formula; system; theory; remark; log10 θ_mol,eq (fractional, non-reactive) at 250 °C
amorphous Si3N4 with 4.3 NH2 and 4.3 NH per nm², carrying the product of RuCpEt(CO)2 → RuC9H10O2* (with new covalent bonds); H2 adsorbed, 1.16 nm² cell, gas at 10 Pa; transition-state theory on optB88-vdW//r2SCAN+rVV10; "not checked against measurements; one patch of a glass that a learned potential made; the reference surface relaxed to a lower form; the slab has a lower form"; -7.5
hydroxylated (-111) surface of monoclinic ZrO2, with 4.5 bridging OH groups per nm²; "tetrakis(dimethylamido)zirconium adsorbed on a full inhibitor layer of acetylacetone (enol) (bound by Hacac + OH* → C5H7O2* + H2O; 3.0 per nm²), 1.33 nm² surface unit cell, gas-phase pressure of 10 Pa"; transition-state theory on rev-vdW-DF2//r2SCAN+rVV10; "not checked against measurements; with estimated vibrations"; -10.6
bare Ru(0001); "bis(cyclopentadienyl)ruthenium adsorbed on a full inhibitor layer of ethanol (bound by EtOH → C2H5O* + ½ H2; 5.7 per nm²), 1.57 nm² cell, gas at 10 Pa"; transition-state theory on rev-vdW-DF2//r2SCAN+rVV10; "not checked against measurements; with estimated vibrations"; -8.8
clean (100) surface of TiN; "Mo(CO)6 adsorbed on a full inhibitor layer of diethyl sulfide (bound by Et2S → C2H5S* + C2H5*; 2.2 per nm²), less one molecule per cell,, 1.78 nm² surface unit cell, gas-phase pressure of 10 Pa"; transition-state theory on optB88-vdW//r2SCAN+rVV10; "not checked against measurements; the inhibitors move aside, over an unknown barrier; with estimated vibrations"; -4.6
amorphous MoO3 with 4.1 OH per nm² (a model of molybdenum's native oxide), carrying the product of Mo(cht)(CO)3 → Mo(cht)(CO)2* + CO; H2 adsorbed, 1.46 nm² surface unit cell, gas-phase pressure of 10 Pa; transition-state theory on HSE06-D3(BJ)//r2SCAN+rVV10; "not checked against measurements; one patch of a glass that a learned potential made; the precursor's own reaction is doubtful; the reference surface relaxed to a lower form"; -5.4
bare Mo(110); "Si(NCO)4 adsorbed on a full inhibitor layer of aniline (bound by aniline → C6H6N* + ½ H2; 2.6 per nm²), 1.54 nm² cell, gas at 10 Pa"; transition-state theory on optB88-vdW//r2SCAN+rVV10; "not checked against measurements; with estimated vibrations"; -6.4
bare Cu(111); "tricarbonyl(trimethylenemethane)ruthenium adsorbed on a full inhibitor layer of 1-hexene (bound by BuCHCH2 → C6H11* + ½ H2; 2.7 per nm²), 1.48 nm² cell, gas at 10 Pa"; transition-state theory on optB88-vdW//r2SCAN+rVV10; "not checked against measurements; with estimated vibrations"; -5.7
amorphous HfO2 with 6.7 OH per nm²; "(cyclopentadienyl)tris(dimethylamido)zirconium adsorbed on a full inhibitor layer of (dimethylamino)trimethylsilane (bound by SiMe3(NMe2) + H* → SiC3H9* + C2H7N; 2.5 per nm²), 1.19 nm² cell, gas at 10 Pa"; transition-state theory on optB88-vdW//r2SCAN+rVV10; "not checked against measurements; one patch of a glass that a learned potential made; with estimated vibrations"; -5.5
4H-SiC(0001), with one OH on each top Si atom; bis(ethylbenzene)molybdenum adsorbed, 0.98 nm² cell, gas at 10 Pa; transition-state theory on HSE06-D3(BJ)//r2SCAN+rVV10; "not checked against measurements; an electron probably moves on adsorption; on the hexagonally stacked one of this polytype's two terraces"; -5.9
methyl-terminated amorphous SiO2 with residual OH (2.8 Si-CH3 and 1.4 OH per nm²), a model of SiOCH; "bis(1-dimethylamino-2-propoxo)copper adsorbed on a full inhibitor layer of (dimethylamino)trimethylsilane (bound by SiMe3(NMe2) + H* → SiC3H9* + C2H7N; 0.7 per nm²), 1.45 nm² surface unit cell, gas-phase pressure of 10 Pa"; transition-state theory on r2SCAN+rVV10; "not checked against measurements; one patch of a glass that a learned potential made; the slab may have a lower form; with estimated vibrations"; -7.5
clean W(110); "tetrakis(dimethylamido)hafnium adsorbed on a full inhibitor layer of diethyl disulfide (bound by Et2S2 → 2 C2H5S*; 2.7 per nm²), 1.48 nm² surface unit cell, gas-phase pressure of 10 Pa"; transition-state theory on r2SCAN+rVV10; "not checked against measurements; with estimated vibrations"; -9.1
disordered RuO2 on Ru(0001) with an OH density of 3.8 nm⁻² (ruthenium native-oxide model); "bis(ethylcyclopentadienyl)ruthenium adsorbed on a full inhibitor layer of butanethiol (bound by BuSH + OH* → C4H9S* + H2O; 3.8 per nm²), 1.57 nm² surface unit cell, gas-phase pressure of 10 Pa"; transition-state theory on optB88-vdW//r2SCAN+rVV10; "not checked against measurements; its electronic state is in doubt; one patch of a glass that a learned potential made; with estimated vibrations"; -6.5
amorphous Al2O3 with 7.2 OH per 100 Å² of surface; "(cyclopentadienyl)indium adsorbed on a full inhibitor layer of (dimethylamino)trimethylsilane (bound by SiMe3(NMe2) + H* → SiC3H9* + C2H7N; 2.7 per nm²), less one molecule per cell,, 1.11 nm² surface unit cell, gas-phase pressure of 10 Pa"; transition-state theory on HSE06-D3(BJ)//r2SCAN+rVV10; "not checked against measurements; one patch of a glass that a learned potential made; the slab has a lower form; with estimated vibrations"; -3.4
clean Pt(111); "H2O adsorbed on a full inhibitor layer of butanal (bound by butanal → C4H7O* + ½ H2; 5.4 per nm²), 1.67 nm² surface unit cell, gas-phase pressure of 10 Pa"; transition-state theory on optB88-vdW//r2SCAN+rVV10; r2SCAN+rVV10 missed its lab check on layers' densities and losses; -11.4
H-passivated Si(100)-2×1 with each dimer atom bonded to one H; bis(acetylacetonato)dicarbonylruthenium adsorbed, 2.36 nm² surface unit cell, gas-phase pressure of 10 Pa; transition-state theory on r2SCAN+rVV10; not checked against measurements; -10.0
hydroxylated rutile SnO2(110), with 4.7 terminal OH and 4.7 bridging OH per nm²; "HfCl4 adsorbed on a full inhibitor layer of (dimethylamino)trimethylsilane (bound by SiMe3(NMe2) + H* → SiC3H9* + C2H7N; 2.3 per nm²), less one molecule per cell,, 1.29 nm² surface unit cell, gas-phase pressure of 10 Pa"; transition-state theory on optB88-vdW//r2SCAN+rVV10; "not checked against measurements; sensitive to the slab's thickness; with estimated vibrations"; 0.0